Simulation summary

Within HSE06 on r2SCAN geometries, an In atom (bonded to 6 O; to 5 O without the defect; 3.69 Å from the defect) at an O vacancy with one H 3.2 Å away (charge -1; as H on metal; the missing O was bonded to 1 In, 1 Ga and 1 Zn; the metals nearest to the vacant site are In at 1.7 Å, In at 2.0 Å, In at 2.3 Å, Zn at 2.3 Å and Zn at 3.7 Å) in amorphous In-Ga-Zn oxide (In:Ga:Zn = 5:1:6) (remark: such values missed their lab check, which had only other elements; a learned potential made the glass; the structure isn't a minimum in HSE06; metals trap two of the electrons, and in HSE06 such forms are almost never as stable as charge +1) is found to have a quadrupole coupling C_Q of ¹¹⁵In of -150 MHz.

Within DFT (LDA), a bilayer of GaSe-type GaInS2 (S-Ga-In-S from the bottom) on GaSe in AbbA CbbC stacking (stacking order: bottom → top, anions: uppercase, in-plane lattices: strained to match) (remark: not checked against measurements) is found to have an energy relative to AbbA BaaB stacking of -1.43 meV per unit cell, an interlayer spacing between the facing atomic planes of 2.966 Å, an electrostatic potential step (vacuum above minus below) of -397.4 mV, an interlayer shear mode of rigid layers of 16.6 cm-1 and an interlayer breathing mode of rigid layers of 25.1 cm-1.

perovskite CaTiO3 with 2 K for Ca and 1 O vacancy in 8 formula units (lowest arrangement found, stress-free, space group Pm, pseudocubic axes a ≤ b ≤ c, single domain at 0 K and fixed strain) was studied in DFT-PBEsol (remark: the same calculation in r2SCAN+rVV10 missed its lab check; the perovskite cell's tilts and polarity may come from its cation order; the cell is polar, so this may be a frozen ferroelectric's response; r2SCAN+rVV10 overestimates undoped CaTiO3's permittivity), where its permittivity between fields of ±1 MV/cm (along a) equals 160, its polarization induced by 1 MV/cm (along a) equals 14.07 μC/cm² and its energy density stored at 1 MV/cm (along a) equals 4.84 J/cm³.

Cd on Zr's site in monoclinic ZrO2 (P21/c) (charge -1, spin 1/2, about C1 symmetry, nucleus: Zr with 7 O at 2.10 to 2.17 Å, 2.1 Å from the atom with the most spin) was studied in PBEsol on HSE06 geometries (remark: this charge is never the stable one; the isotropic part lacks core polarization), where its axial ⁹¹Zr hyperfine coupling b (A∥ = a + 2b) equals -0.24 MHz.

The reaction N2H4(g) + H* → N2H3* + H2(g) (exchange with a surface group; the molecule's H atom bonds to the surface group's H atom, and the rest of the molecule stays on the surface) at a surface Ga atom on H-passivated GaN(0001) (H coverage of 3/4 monolayer, surface supercell of 1.05 nm²) was studied in HSE06-D3(BJ)//r2SCAN+rVV10 (remark: not checked against measurements), where its adsorption energy before reaction (negative if bound) equals -1.92 eV, its reaction energy (from the separated reactants to the separated products) equals -1.24 eV, its reaction energy (from the separated reactants to the adsorbed products, before desorption) equals -1.47 eV and its desorption energy of the gaseous product equals 0.23 eV.

Within DFT-r2SCAN, an O atom (bonded to 2 In and 1 Ga; 3.17 Å from the defect) at interstitial H (charge -1; as a hydroxyl; nearest metals In at 2.5 Å, In at 2.7 Å, In at 2.8 Å, Ga at 2.8 Å and Ga at 2.9 Å) in amorphous InGaZnO_x (In/Ga/Zn molar ratio 10/1/1) (remark: not checked against measurements; a learned potential made the glass; it may ionize in a larger cell; metals trap two of the electrons, and in HSE06 such forms are almost never as stable as charge +1; without the cell's charged background, about 0.2 eV higher per unit of positive charge; with the core hole its sign may differ) is found to have an initial-state O 1s binding-energy shift (relative to its element's mean in the defect-free film) of -0.26 eV and an initial-state O 1s binding-energy shift (relative to the same atom without the defect) of -0.18 eV.

Chromium replacing silicon in cubic trimolybdenum silicide (Mo₃Si) (Pm-3n) (rich limits from the elemental reference phases or the onset of spontaneous vacancy formation, neglecting secondary compound phases) was studied in optB86b-vdW on r2SCAN geometries (remark: not checked against measurements), where its solution energy (Mo-rich, Cr from bulk Cr) equals 0.73 eV and its solution energy (Si-rich, Cr from bulk Cr) equals 1.96 eV.

H₃O⁺-assisted Si–O cleavage by aqueous H₃PO₄ in Si(OH)₃-OGe(OH)₃ (a cluster model of oxidized SiGe) (+3 explicit H2O, [etchant] = 1 mol/L, preassociated, alternative path 2 (not the lowest), associative) was studied in PBE0-D3(BJ)/SMD//B3LYP-D4 (remark: this method missed its lab check), where its Gibbs energy barrier at 25 °C (largest rise from the reactants or any minimum reached first) equals 58.6 kJ/mol.

Within r2SCAN-D4//ωB97X-D3(BJ), the gas-phase dissociative ionization e⁻ + CoCp(PF3) → Co(PF3) + Cp⁺ + 2 e⁻ (remark: not checked against measurements) is found to have a thermochemical threshold energy at 0 K of 12.27 eV.

the gas-phase dissociation TiCl3(hmds) → TiCl2(hmds) + Cl (hmds: bis(trimethylsilyl)amido) was studied in r2SCAN-D4//ωB97X-D3(BJ) (remark: not checked against measurements), where its bond dissociation energy at 0 K equals 4.29 eV.

the second transition state in the aqueous cleavage of the Si-C bond of SiF3-CH2CH2SiH3 (a cluster model of SiC or SiCO) by F⁻ (3 further explicit waters, etchant at 1 mol/L, associative path; at this point: Si-C breaks and H transfer) was studied in ωB97M-V/SMD//B3LYP-D4, where its Si-C Wiberg bond order (bond to the leaving group) equals 0.35, its intrinsic atomic orbital charge on the central Si equals 1.97 e and its intrinsic atomic orbital charge on the leaving C equals -0.71 e.

Within DFT-r2SCAN, a Ga atom (bonded to 5 O; 3.83 Å from the defect) (the lower in coupling of 2 such) at interstitial H (charge -1; as H on metal; nearest metals Ga at 1.8 Å, In at 1.9 Å, Ga at 2.5 Å, Ga at 2.9 Å and Ga at 3.1 Å) in amorphous indium gallium oxide with an atomic In:Ga ratio of 2:1 (remark: such values missed their lab check; a learned potential made the glass; usually not the lowest form at this charge) is found to have a quadrupole coupling C_Q of ⁷¹Ga of 12.3 MHz and a field-gradient asymmetry η of 0.80.

A C atom (in C4H10AlO; bonded to 3 H and C; one of 2 alike) of the adsorbed product of the step AlMe2(OiPr) → AlMe(OiPr)* + Me* on adsorbate-free Ir (111) facet (θ = 0.98 nm⁻²) was studied in PBEsol ΔSCF on r2SCAN+rVV10 geometries (remark: its lab check passed, but had no case like this; the product may have lower forms), where its core-level C 1s binding energy (from the Fermi level, calibrated to one measured line) equals 284.15 eV.

Palladium replacing silicon in zinc-blende SiGe (an ordered alloy, charge -1, spin 1/2, about C1 symmetry, nucleus: Si with 4 Ge at 2.39 to 2.41 Å, 3.91 Å from the atom with the most spin) was studied in PBEsol on HSE06 geometries (remark: not the lowest state that a search found; the ground state is unsure; sensitive to the k-mesh), where its net spin on the atom (in its Voronoi cell) equals 0.014 electrons.

Within DFT-HSE06, a pair made of magnesium replacing silicon and magnesium replacing silicon in 4H-silicon carbide (P6₃mc) (Si h site and Si k site, spin polarization 2 μB at q=0, 3 μB at q=-1, metastable atomic arrangement at q=0) (remark: may be a broken-symmetry spin state; the spin is unsure) is found to have a transition level above valence band (0/-1) of 0.58 eV and a transition level below conduction band (0/-1) of 2.56 eV.

Within rev-vdW-DF2 on r2SCAN+rVV10 geometries, one Br atom on free-standing graphene with a divacancy rebuilt as three pentagons and three heptagons (remark: r2SCAN+rVV10 missed the one such barrier measured; bonds of the sheet break open; the atom probably desorbs more easily than it passes; partly strain, at r2SCAN+rVV10's lattice constant) is found to have a barrier to pass through the sheet from where it lands of 8.53 eV.

The reaction H2O(g) → OH* + H* (dissociative adsorption; OH goes to the Ge adatom and H to the Ge rest atom) at an adatom and the nearest rest atom (bare Ge and bare Ge) on bare Ge(111)-(2×2) surface with adatoms (surface supercell of 1.66 nm²) was studied in HSE06-D3(BJ)//r2SCAN+rVV10 (remark: not checked against measurements), where its adsorption energy before reaction (negative if bound) equals -0.29 eV and its reaction energy (from the separated reactants to the product) equals -0.75 eV.

Within DFT-HSE06, migration of the nickel interstitial in zircon-type hafnium silicate (path: the lowest for long-range travel along one line, charge 0) (remark: not checked against measurements) is found to have a migration barrier of 0.15 eV, a migration volume (positive if pressure raises the barrier) of 0.0 Å³, a slope of the migration barrier with tensile biaxial strain in the (001) plane of -18 meV/%, a slope of the migration barrier with tensile strain under uniaxial stress along [100] (minimum over orientations) of -9 meV/% and a slope of the migration barrier with tensile strain under uniaxial stress along [100] (maximum over orientations) of -8 meV/%.

Within r2SCAN with semicore states, an In atom (bonded to 6 O at 2.03 to 2.33 Å) in amorphous In-Ga oxide (In:Ga = 3:1) (defect-free, quenched sample 8) (remark: such values missed their lab check, which had only other elements; a learned potential made the glass) is found to have a quadrupole coupling C_Q of ¹¹⁵In of 199 MHz.

the reaction RuOF4* → RuOF3* + F* on Ru(0001) precovered with 4.9 C2H5 per nm² (1.02 nm² cell) was studied in RPBE//rev-vdW-DF2 (remark: the layer has a lower arrangement that the search missed; the layer rearranges into a higher form than its reference, and a lower one may exist; the search may have missed a lower arrangement of the layer; the barrier may be far too high, as the top wasn't joined to the reactant; no saddle, as the path falls straight to the products), where its energy of the proposed path's top above the adsorbed reactant equals 0.19 eV.

The reaction H(g) + Cl* → HCl(g) (abstraction by a radical) at a surface C atom on otherwise H-terminated diamond (110) surface (H on an adjacent C, 1.07 nm² surface cell) was studied in RPBE//r2SCAN+rVV10 (remark: not checked against measurements), where its reaction energy (from the separated reactants to the separated products) equals -1.91 eV, its reaction energy (from the separated reactants to the adsorbed products, before desorption) equals -1.83 eV and its desorption energy of the gaseous product equals -0.08 eV.

subsurface interstitial H under the Si-terminated C49-TiSi2(021) surface (axes a < c < b, 1.2 H atoms/nm², most stable site 2.37 to 4.73 Å deep) was studied in rev-vdW-DF2 (remark: the real surface would probably be partly covered by its own adatoms), where its height of H above the clean surface's top atoms equals -3.88 Å, its distance from H to the nearest Si equals 1.74 Å, its distance from H to the nearest Ti equals 1.90 Å and its Bader charge of H equals -0.60 e.

Within ωB97X-D3(BJ), the transition state of the gas-phase ligand exchange Ru(MeCp)2 + Al(CH3)3 → Ru(MeCp)(CH3) + Al(MeCp)(CH3)2 (step 1 of the 2-step singlet mechanism) is found to have a magnitude of the imaginary frequency of 135 cm-1 and a total Hirshfeld charge on the first reactant's atoms of 0.27 e.

Within PBEsol on HSE06 geometries, a pair made of a hydrogen interstitial and titanium replacing gallium in monoclinic gallium oxide (charge +1, spin 1/2, on the Ga site with 6 O at a mean 2.00 Å, about C1 symmetry, nucleus: Ga with 6 O at 1.93 to 2.09 Å, 3.04 Å from the atom with the most spin) is found to have a quadrupole coupling eQVzz/h of ⁶⁹Ga of 8.63 MHz and a net spin on the atom (in its Voronoi cell) of 0.015 electrons.

Within HSE06 ΔSCF on r2SCAN+rVV10 geometries, a surface Hf atom (bonded to 5 O and F, and to Cl of the adsorbate; 3.2 Å below the adsorbate-free surface's top heavy atom) beside reacted HCl (split into Cl (on Hf) and H (on O)) on amorphous HfO2 with 6.7 F per nm² (coverage 0.84 per nm²) (remark: its lab check passed, but had no case like this; one small patch, and a learned potential made the glass; the surface is metastable, as it has a lower form; other products may be lower; less sure for a transition metal in a compound) is found to have a core-level Hf 4f7/2 binding-energy shift (relative to the substrate's own line) of 0.53 eV.

An O atom (in C5MoO5; bonded to C; one of 2 alike) of the adsorbed product of the step Mo(CO)6 → Mo(CO)5* + CO* on bare Ta(110) (coverage 0.81 per nm²) was studied in r2SCAN+rVV10 (remark: the product may have lower forms), where its bond length O-C equals 1.15 Å and its height above the adsorbate-free surface's top heavy atom equals 4.4 Å.

Within LAK ΔSCF on r2SCAN geometries, a Zn atom (neighbours O at 1.96, 2.02 and 2.03 Å; H at 1.61 Å; nearest metal Zn at 2.65 Å; 1.61 Å from the defect) at an O vacancy with one H 2.1 Å away (charge -1; as H on metal; the missing O was bonded to 2 In, 1 Ga and 1 Zn; the metals nearest to the vacant site are In at 1.3 Å, In at 2.1 Å, Ga at 2.3 Å, Zn at 2.7 Å and Ga at 3.4 Å) in amorphous InGaZnO4 (cooled at 3 K/ps) (remark: not checked against measurements; a learned potential made the glass; metals trap two of the electrons, and in HSE06 such forms are almost never as stable as charge +1; without the cell's charged background, about 0.2 eV higher per unit of positive charge) is found to have a core-level Zn 2p binding-energy shift (relative to its element's mean in the defect-free film) of 0.23 eV.

A Ga atom (bonded to 5 O; to 4 O without the defect; 2.26 Å from the defect) at interstitial H (charge -1; as a hydroxyl; nearest metals Ga at 2.3 Å, Ga at 2.3 Å, Zn at 2.8 Å, Zn at 3.0 Å and In at 3.0 Å) in amorphous InGaZnO_x (In/Ga/Zn molar ratio 1/2/1) was studied in LAK on r2SCAN geometries (remark: such values missed their lab check; a learned potential made the glass; metals trap two of the electrons, and in HSE06 such forms are almost never as stable as charge +1; includes a lasting rearrangement of the glass), where its quadrupole coupling C_Q of ⁷¹Ga equals -13.1 MHz.

An O atom (bonded to 2 In and 1 Zn; 3.21 Å from the defect) at an O vacancy holding one H (charge +1; as H on metal; the missing O was bonded to 4 In; nearest metals In at 2.0 Å, In at 2.3 Å, In at 2.5 Å, In at 2.9 Å and Zn at 3.4 Å) in amorphous In-Zn oxide (In:Zn = 5:1) was studied in LAK on r2SCAN geometries (remark: such values missed their lab check; a learned potential made the glass), where its quadrupole coupling C_Q of ¹⁷O equals 2.34 MHz.

Within rev-vdW-DF2, the band of the antisymmetric Ge-H stretch of GeH2 bonded to two Ge (one mode per cell) at the reacting site after the step Ge2H6(g) → Ge2H5* + H* (at the two atoms of one dimer (bare Si and bare Ge)) on Si(001)-(2×1) surface terminated with hydrogen except at the reaction site (simulation cell of 2.4 nm²) (remark: the product may have lower forms) is found to have a harmonic wavenumber of 2038 cm-1.

Within rev-vdW-DF2, the reaction Ni(CH2CHCH)(Cp)* → Ni(Cp)* + CH2CHCH* on Al-terminated NiAl(100) (remark: this method puts whole depositions too far uphill) is found to have a reaction energy (each species adsorbed separately) of -0.89 eV.

A pair made of tantalum replacing hafnium and aluminum replacing hafnium in HZO (HfZrO₄) (Pc) (polar orthorhombic phase, Hf and Zr in alternate (001) planes, charge -1, spin 1/2, about C1 symmetry, nucleus: O with 1 Ta at 2.04 Å, 1 Zr at 2.12 Å and 1 Hf at 2.16 Å, 2.04 Å from the atom with the most spin) was studied in DFT-HSE06, where its principal ¹⁷O hyperfine value (smallest in size) equals -3.21 MHz, its principal ¹⁷O hyperfine value (middle in size) equals 7.23 MHz, its principal ¹⁷O hyperfine value (largest in size) equals 8.40 MHz and its core-polarization part of the isotropic ¹⁷O hyperfine coupling equals 0.92 MHz.